| Crystal | Space group | Case | Functional | Result |
|---|---|---|---|---|
| CuMg4O5 | Pnnm, orthorhombic | compare: mixture | RPBE | RPBE equilibrium volume 10.13 Å³ per atom; E_form (GGA-RPBE) -2.056 eV per atom; maximum atomic moment m_max at the RPBE level 0.42 μ_B |
| Pt3Te2 | R32, rhombohedral | - | r²SCAN | ΔH_f -0.26 eV per atom |